Computed values

Calculations on In3Cu3Pd4Ni2 (P3m1) with LDA yield a D(E) averaged from about 0.4 eV below to about 0.4 eV above EF of 0.570 states/eV per atom.

With revPBE0, we obtain for Ge (P43212) (+3% biaxial strain in the (100) plane, other dimensions held) a calculated band-gap energy of 1.31 eV.

Calculations on NiSbO4 (I41md) (on the lattice of NiPO4) with r2SCAN yield a D(E) averaged from about 0.4 eV below to about 0.4 eV above EF of 0.102 states/eV per atom, a spin polarisation near the Fermi level of 99.75 % and a highest spin moment of any atom of 0.873 μ_B.

Calculations on Sc2SbTe (Pmmn) with PBEsol yield an atomic volume of 24.9 Å³/atom.